Q: What does r2SCAN give for orthorhombic PdPt<sub>2</sub>Cu (Imma, #74)?
A: The worst-axis ρ<sub>0λ</sub> is 7.78 ×10⁻¹⁶ Ω m².

Q: What does r2SCAN give for orthorhombic CaZnGa<sub>4</sub> (Cmcm, #63)?
A: The worst-axis ρ<sub>0λ</sub> is 18.8 ×10⁻¹⁶ Ω m².